Calculated properties

NbWS3Te (P3m1), neutral W-on-Nb antisite, 24-atom cell by PBE+D3(BJ) (remark: doubtful) -> DOS within ~0.4 eV of EF 0.424 states/eV per atom
HAlO2, freestanding sheet by GGA-PBEsol -> ionisation energy 5.73 eV
Mg3ZnSe2S2 (Cmmm) by GGA-PBEsol (remark: doubtful) -> mean high-frequency relative permittivity 7.107
hexagonal Na3Bi (10-10) (P63/mmc), 9.4 Å thick film by PET-OMAD-S (machine-learned potential) -> specific surface energy 0.57 J m⁻²
monoclinic Mg3ZnSn2Si2N8 (C2) by GGA-PBE (remark: doubtful) -> directional harmonic mean hole mass ⟨1/mh*⟩⁻¹ 0.979 m_0
tetragonal MgCdO2 (P4/mmm) by GGA-PBE (remark: doubtful: it includes the strain energy of another functional's geometry) -> ΔH_mix relative to CdO (Fm-3m) and MgO (Fm-3m) 132.1 meV per atom
rhombohedral Ti8C5 (R-3m) by GGA-PBE -> DOS within ~0.4 eV of EF 0.508 states/eV per atom
monoclinic CSi5 (C2/m) by GGA-PBEsol -> DOS within ~0.4 eV of EF 0.145 states/eV per atom
YScSi2O7 (C2) by PBE0 -> computed largest spacing between adjacent energy levels near the Fermi level 7.363 eV, computed HOMO-LUMO gap 7.363 eV
InGa3As2Sb2 (R3m) by r²SCAN -> DOS within ~0.4 eV of EF 0.033 states/eV per atom
monoclinic NbSSe (Pm), freestanding sheet, 2-layer stack by DFT-LDA -> DOS within ~0.2 eV of EF 0.779 states/eV per atom
rhombohedral InAlSb2 (R3m), neutral v(Sb) (next to 3 Al and 1 In), supercell size: 28 atoms by GGA-PBE (remark: doubtful: the moment doesn't fit the electron count, so bands are partly filled on this k-mesh) -> total spin magnetic moment of the cell 0.751 μ_B, largest local spin magnetic moment μ_spin 0.290 μ_B
cubic LiSc2Pt (1 1 0) (Fm-3m), 4.6 Å thick film by r²SCAN -> specific surface energy 1.27 J m⁻²
L10 NiFe (1 1 0) (P4/mmm), 7.0 Å thick film by GGA-PBEsol -> average nearest-neighbor distance ⟨dNN⟩ 2.431 Å, vertical distance between the film's topmost and bottommost nuclei 5.204 Å, min. internuclear distance 2.424 Å
diamond cubic Si (1 1 1), film thickness: 12.6 Å, termination: H by r²SCAN -> ionisation energy 4.93 eV
Sn2S3Se (Cm), sheet, 1 layer by PBE+D3(BJ) (remark: doubtful) -> electron effective mass m* 0.36 m_0